Calculated properties

Ag2PbC2O6 (P-3, trigonal); MGGAC; direction-averaged hole mass mh (harmonic mean) 2.576 mₑ
BeHg3S4 (P-43m); DFT (PBEsol); direction-averaged hole mass mh (harmonic mean) 0.866 mₑ; isotropic shear modulus μ (Hill approximation) 22.95 GPa; Young's modulus (Voigt–Reuss–Hill average) 61.87 GPa; C11 86.24 GPa; C12 58.69 GPa
CuKC2 (P4/mmm, tetragonal); r2SCAN+D3(BJ); direction-averaged hole mass mh (harmonic mean) 1.019 mₑ
Sb4SSe3Te2 (R3m, rhombohedral); TASK; direction-averaged hole mass mh (harmonic mean) 0.989 mₑ
Al3Ga5Se5S3 (P3m1, trigonal), at 4.5 GPa; TASK; direction-averaged hole mass mh (harmonic mean) 0.568 mₑ
Sn2PbBaO6 (Amm2, orthorhombic); revTPSS (remark: doubtful); direction-averaged hole mass mh (harmonic mean) 1.302 mₑ
BiInAg2I6 (R3, rhombohedral); r2SCAN meta-GGA; direction-averaged hole mass mh (harmonic mean) 0.444 mₑ; isotropic shear modulus μ (Hill approximation) 4.13 GPa; Young's modulus (Voigt–Reuss–Hill average) 11.15 GPa; C11 25.74 GPa; C12 13.83 GPa
C4H12Br4FeP (F-43m), at 1.5 GPa; HSE06+D3; direction-averaged hole mass mh (harmonic mean) 0.940 mₑ; maximum site-projected spin moment 3.935 μ_B
AlB6N7 (R3, rhombohedral); GFN1-xTB (tight binding); direction-averaged hole mass mh (harmonic mean) 5.040 mₑ; isotropic shear modulus μ (Hill approximation) 59.90 GPa; Young's modulus (Voigt–Reuss–Hill average) 152.7 GPa; C11 554.8 GPa; C12 153.3 GPa
Mg6Te5Se (C2/m, monoclinic), -3.6% uniaxial strain along [010]; r2SCAN meta-GGA; direction-averaged hole mass mh (harmonic mean) 0.349 mₑ; total energy per atom referenced to zero strain 9.708 meV/atom; uniaxial tensile stress (negative in compression) -3.509 GPa
PtSn2ZrS8 (P3m1, trigonal); AK13; direction-averaged hole mass mh (harmonic mean) 1.956 mₑ
sodium niobate (NaNbO3) (P4mm, tetragonal); DFT (PBEsol) (remark: doubtful); direction-averaged hole mass mh (harmonic mean) 1.592 mₑ